DFT results

SnReSe4 (P2/m)
functional: rev-vdW-DF2
formation energy: -0.2 eV per atom

Ga2TeS (P3m1), P3m1 order with 17% unlike pairs
functional: r2SCAN+D3(BJ)
formation energy: -0.5 eV per atom

Sn4STe3 (R3m)
functional: MACE-MPA-0 (machine-learned potential)
formation energy: -0.3 eV per atom

Al3In2Sc2N7 (Cm)
functional: PET-OMat-S (machine-learned potential)
formation energy: -0.9 eV per atom